| crystal | symmetry | system | functional | remark | result | expt. |
|---|---|---|---|---|---|---|
| epsilon-Ti2N | P42/mnm | -0.8% biaxial strain in the (001) plane | DFT-LDA | - | computed energy band gap 0.00 eV | - |
| AlTaO4 (aluminum tantalum oxide) | Pbcn | - | mBJ | doubtful | reciprocal of the direction-averaged inverse hole effective mass 1.814 m_e | - |
| zincblende BP | F-43m | - | GW (G0W0@LDA) | - | computed energy band gap 2.04 eV | band gap = 2.0 eV (zinc blende) |
| SrInGe (strontium indium germanide) | Pnma | +2% uniaxial strain along [100] | GGA-PBE | - | near-Fermi-level density of states (DOS, window half-width ≈ 0.4 eV) 0.360 states/eV per atom; E_strained − E_unstrained 2.186 meV atom⁻¹; longitudinal stress in uniaxial tension (+) or compression (−) 1.169 GPa | - |
| ε-FeSi | P213 | - | r2SCAN meta-GGA | - | V/N 10.7 Å^3/atom | - |
| MgZnO2 | P3m1 | +1% biaxial strain in the (0001) plane | PET-OMat-S (machine-learned potential) | - | E_strained − E_unstrained 1.457 meV atom⁻¹; avg. in-plane stress (+ = tension) 1.875 GPa | - |
| cubic perovskite BaMoO3 | Pm-3m | -2% biaxial strain in the (110) plane | TPSS | doubtful: the k-mesh, or the interpolation on it, may be too coarse | near-Fermi-level density of states (DOS, window half-width ≈ 0.2 eV) 0.360 states/eV per atom | - |
| Zr2CB | P4/mmm | - | r2SCAN meta-GGA | - | Debye temperature from elastic constants 617.3 K | - |